Crystal	Space group	Case	Functional	Mean density of states in a window of roughly ±0.4 eV centred on EF [states/eV per atom]
AgAl4	P-6m2	Sn substituting for Al (site 3 of 5), 1 in 32	LAK	0.353